compound & system & theory & remark & binding energy of H relative to interstitial H at 5.0 Å into the amorphous InGaZnO₄, positive for bound, E_F at the a-InGaZnO₄ VBM [eV] \\
\hline
an O vacancy with added H near the interface of amorphous SiO2 on amorphous InGaZnO4 (model 2) & 6.6 Å into the amorphous InGaZnO4 from interface 1 & DFT-r2SCAN & one site in one model; a nearby site is lower; a lower state of another sort isn't counted; a lower structure may be missing; the passivant doesn't stay bonded at the defect; includes a wider rearrangement of the stack; its depth differs with its charge; not checked against measurements & 1.76 \\